According to rev-vdW-DF2, the (110) surface plane of cubic Mo3Si (Pm-3n) (outer planes as cut: Mo2/Mo2/Si2/Mo2 at depths of 0.0/0.9/1.7/2.6 Å) (remark: not checked against measurements) has a surface energy γ (at mid-range chemical potentials) of 3.54 J/m^2, a surface energy γ (Si-poor limit) of 3.50 J/m^2 and a surface energy γ (Si-rich limit) of 3.57 J/m^2.
At the r²SCAN with half a core hole level, an O atom (of a hydroxyl; neighbours Ga at 1.97 Å (which has 4 O), Zn at 2.00 Å (4 O), Zn at 2.08 Å (4 O); H at 1.013 Å; 1.01 Å from the defect) at interstitial H (charge +1; as a hydroxyl; nearest metals Ga at 2.5 Å, Zn at 2.6 Å, Zn at 2.6 Å, Zn at 2.7 Å and Zn at 2.7 Å) in amorphous In-Ga-Zn oxide (In:Ga:Zn = 1:3:2) (remark: such values missed their lab check; a learned potential made the glass) shows an O K-edge XANES onset shift (same atom, with defect minus without) of 2.16 eV and a shift in the center of gravity of the O K-edge absorption relative to the same atom without the defect of 1.46 eV.